Calculated properties

Within r2SCAN+rVV10, substrate-free 1L 2H-MoS$_2$ with one N adatom is found to have a ground-state charge for electron chemical potential at midgap of 0.00 e.
The etch step (*Ge)2(*SiCl)GeCl + HCl(g) → (*Ge)(*SiCl)GeCl2 + *GeH (HCl breaking the Ge-Ge back bond) on dimerized Si$_{0.5}$Ge$_{0.5}$(100)-(2×1) with all dimer atoms singly capped by chlorine (scission of the 2.45 Å bond at the Ge center initially coordinated by one Cl (2.16 Å), two Ge (2.44, 2.45 Å) and one Si (2.47 Å), 1.22 nm² cell) was studied in r2SCAN+rVV10 (remark: not checked against measurements; one random arrangement of the alloy), where its adsorption energy E$_{ads}$ before reaction (negative = exothermic) equals -0.17 eV and its product energy relative to the separated reactants equals 0.32 eV.
Within scalar-relativistic ωB97M-V, an isolated Zn⁰–Pb⁰ atom pair (head-on approach along the lowest potential curve found, at the stated c.m. energy) (remark: not checked against measurements; lacks spin-orbit coupling, which matters here) is found to have a distance of closest approach at 1 eV of 2.119 angstrom, a distance of closest approach at 3 eV of 1.940 angstrom, a distance of closest approach at 10 eV of 1.687 angstrom, a distance of closest approach at 30 eV of 1.434 angstrom and a distance of closest approach at 100 eV of 1.161 angstrom.
the gas-phase reaction HfCl2(OH)2 → HfCl2(OH) + OH was studied in ωB97M(2)//PBE0-D3(BJ) (remark: not checked against measurements), where its BDE at 298 K equals 550.4 kJ mol⁻¹.
an isolated Ga⁰–Ge⁰ atom pair (head-on approach along the lowest potential curve found, at the stated c.m. energy) was studied in scalar-relativistic PBE0 (remark: not checked against measurements), where its distance of closest approach at 1 eV equals 1.812 angstrom, its distance of closest approach at 3 eV equals 1.701 angstrom, its distance of closest approach at 10 eV equals 1.496 angstrom, its distance of closest approach at 30 eV equals 1.263 angstrom, its distance of closest approach at 100 eV equals 1.006 angstrom and its distance of closest approach at 300 eV equals 0.798 angstrom.
a vacancy of B beside a vacancy of N in free-standing monolayer h-BN was studied in r2SCAN+rVV10 (remark: the conduction band edge is a weakly bound state; such values missed their lab check), where its (0/−) level's depth below the conduction band minimum equals 2.89 eV.
asymmetric CSL grain boundary in bcc Mo (Σ = 27, 35.4°, (1 $\bar{4}$ 1)/($\bar{1}$1 $\bar{4}$ 5)) with an C interstitial (site ranked 64 of 67 by stability with a machine-learned interatomic potential (1 = most stable), 0.79 solute atoms/nm²) was studied in r2SCAN (remark: not checked against measurements), where its energy of segregation from the most favorable bulk Mo site (negative for exothermic segregation) equals -0.27 eV.
Within r2SCAN-D4//ωB97X-D3(BJ), gaseous FeO(OH)2 (name: dihydroxooxoiron) (remark: not checked against measurements; the double hybrid and the other functionals disagree) is found to have an electron affinity E(optimized neutral) − E(optimized anion) of 2.09 eV.